Calculations on gaseous Ti(SiMe3)(OMe)3 (name: trimethoxo(trimethylsilyl)titanium) with ωB97M-V//ωB97X-D3(BJ) yield a root-mean-square radius of the orbital emptied by vertical ionization of 1.8 Å.